protonolysis reaction SnCl4(g) + CH3CH2OH(g) → Sn(CH3CH2O)Cl3(g) + HCl(g) by ωB97X-D3(BJ) → ΔS_rxn at 298 K and 1 bar -5.9 J/(mol K), vibrational zero-point term in ΔrH -10.3 kJ mol⁻¹
outdiffusion of atomic nitrogen at the aluminum/ruthenium-terminated RuAl(110) surface, least tightly bound of 4 adsorbed N per cell (5.3 per nm²), returning to its most stable surface site from its most stable site up to 2.15 Å below, with the others kept on the surface by r²SCAN+rVV10 on rescaled rev-vdW-DF2 geometries (remark: not checked against measurements; the slab may have a lower magnetic state) → overall activation energy (no ZPE) 0.55 eV